DFT results

[ωB97M-V//r²SCAN+rVV10] a-Al2O3 (7.2 OH/nm²), reaction Mo(CO)6 → Mo(CO)5* + CO at a full inhibitor layer of benzenethiol (bound by PhSH + OH* → C6H5S* + H2O; 2.7 per nm²), 1.11 nm² of surface per supercell (remark: not checked against measurements; one patch of a glass that a learned potential made; the slab has a lower form): reaction energy (from the separated reactants to the adsorbed products) = 1.44 eV, reaction energy (from the separated reactants to the separated products) = 1.00 eV